With DFT-r2SCAN, we obtain for an O atom (bonded to 1 Ga and 2 Zn; 3.39 Å from the defect) at interstitial H (charge +1; as a hydroxyl; nearest metals Zn at 2.3 Å, Zn at 2.3 Å, Zn at 2.6 Å, Zn at 2.6 Å and In at 2.8 Å) in InGaZnO4 (amorphous) (remark: not checked against measurements; a learned potential made the glass; without the cell's charged background, about 0.2 eV higher per unit of positive charge; with the core hole its sign may differ) an initial-state contribution to the O 1s binding energy shift from the average over O atoms in the defect-free film of -0.42 eV and an initial-state contribution to the O 1s binding energy shift, referenced to the same atom with no defect present of 0.03 eV.